Simulation summary

An ordered alloy with Sb on 1 of 8 As sites in GaAs (F-43m) (neutral Ga8As7Sb cell of symmetry F-43m, in shear on (111) along [11-2], other stresses relaxed) was studied in r²SCAN, where its volume strain ε_V under 21% applied shear strain equals -0.8 %, its volume strain ε_V under 24.5% applied shear strain equals -1.1 %, its volume strain ε_V under 28% applied shear strain equals -1.7 %, its volume strain ε_V under 31.5% applied shear strain equals -2.4 %, its volume strain ε_V under 35% applied shear strain equals -3.1 % and its volume strain ε_V under 38.5% applied shear strain equals -3.9 %.